{"formula": "α-cristobalite SiO₂(101) with a single-silanol surface concentration of 4.9 × 10¹⁴ cm⁻²", "case": "reaction Zn-O-H* + ZnEt2 → Zn-O-ZnEt* + C2H6 (next cycle's ligand exchange; following O-H* + ZnMe2 → O-ZnMe* + CH4 and then O-ZnMe* + H2O → O-Zn(OH)* + CH4; the grafted Zn is bonded to one O and one OH of the surface), A_cell = 1.63 nm²", "xc": "transition-state theory on r²SCAN+rVV10", "remark": "this method missed its lab check on barriers; a barrierless path may exist; the reference surface relaxed to a lower form", "base-10 logarithm of the forward reaction rate constant (s⁻¹) from the adsorbed complex at 300 °C": 3.9, "base-10 logarithm of the forward reaction rate constant (s⁻¹) from the adsorbed complex at 400 °C": 5.2}